| Crystal | Case | Method | Remark | Result |
|---|---|---|---|---|
| Si(111), with one H on each top Si atom | etch step (*Si)GeCl3 + H2O(g) → *SiH + GeCl3(OH)(g) (H2O breaking the last Ge-Si back bond), 1.15 nm² cell | HSE06-D3(BJ)//r2SCAN+rVV10 with a CCSD(T) cluster correction | r2SCAN+rVV10 missed its lab check on barriers | ΔE‡ relative to the adsorbed reactants 2.76 eV; relative TS energy (separated reactants = 0) 2.55 eV; transition-state energy relative to the adsorbed products 2.30 eV |
| α-cristobalite SiO<sub>2</sub>(101) with single silanols (one OH per surface Si) at 4.9 per nm² | reaction O-SiH(NMe2)2* + N2O → O-Si(NMe2)2(OH)* + N2 (oxidant's insertion; following O-H* + SiH(NMe2)3 → O-SiH(NMe2)2* + HNMe2; the grafted Si is bonded to one O of the surface), surface cell area 1.63 nm² | HSE06-D3(BJ)//r2SCAN+rVV10 | not checked against measurements | forward reaction barrier from the adsorbed state 2.25 eV; saddle-point energy relative to the separated reactants 1.94 eV; barrier for the back reaction of the adsorbed products 6.19 eV; overall activation energy, largest rise from any state to a later one, with desorption included 2.25 eV |